an antiparallel bilayer of GaSe-type AlSe on ZrS2 with its upper layer shifted 5/12 of the cell's long diagonal from AbC CbbC stacking, sites lettered from the bottom, anions in capitals, strained to a common lattice, AbC AccA is at 1/3 by r²SCAN+rVV10 (remark: not checked against measurements) => energy relative to AbC AccA stacking 8.54 meV per unit cell, interlayer spacing d (between the facing atomic planes) 3.241 Å, potential step (top vacuum minus bottom vacuum) 84.4 mV
bilayer of GaSe-type Ga2SSe (Se-Ga-Ga-S from the bottom) on HfS2 in AbC BaaB stacking, site order bottom to top, uppercase = anion, coherently strained layers by optB86b-vdW (remark: not checked against measurements; sensitive to the choice of valence shells) => energy relative to AbC AccA stacking 14.55 meV per unit cell, interlayer spacing d (between the facing atomic planes) 3.182 Å
antiparallel bilayer of GaSe-type InS on SnSe2 midway between AbC AccA and AbC BaaB stacking, site order bottom to top, uppercase = anion, coherently strained layers by DFT-LDA (remark: not checked against measurements) => energy relative to AbC AccA stacking 20.45 meV per unit cell, interlayer spacing d (between the facing atomic planes) 2.995 Å, potential step (top vacuum minus bottom vacuum) 3.1 mV
antiparallel bilayer of GaSe-type AlS on PtS2 in AbC CbbC stacking, site order bottom to top, uppercase = anion, coherently strained layers by HSE06-D3(BJ) on r²SCAN+rVV10 geometries (remark: not checked against measurements; sensitive to the layer spacing, which this method didn't relax) => energy relative to AbC AccA stacking 113.44 meV per unit cell
a bilayer of GaSe-type GaInS2 (S-Ga-In-S from the bottom) on HfSe2 in AbC CbbC stacking, sites lettered from the bottom, anions in capitals, strained to a common lattice by r²SCAN+rVV10 (remark: not checked against measurements) => energy relative to AbC AccA stacking 74.89 meV per unit cell, interlayer spacing d (between the facing atomic planes) 3.772 Å, potential step (top vacuum minus bottom vacuum) -273.4 mV
a bilayer of GaSe-type GaInSe2 (Se-In-Ga-Se from the bottom) on ZrSe2 in AbC CbbC stacking, sites lettered from the bottom, anions in capitals, strained to a common lattice by rev-vdW-DF2 (remark: not checked against measurements; sensitive to the choice of valence shells) => energy relative to AbC AccA stacking 76.59 meV per unit cell, interlayer spacing d (between the facing atomic planes) 3.628 Å